Calculated properties

[hybrid DFT (HSE06)] monoclinic OsAsSe (space group P2_1/c): theoretical lowest direct bandgap = 1.90 eV, theoretical band gap in the presence of spin-orbit coupling = 1.54 eV
[RPBE] hexagonal Sr2NiGe3(20-21) surface (space group P6/mmm): non-dissociative N2 adsorption energy with the RPBE functional = -0.82 eV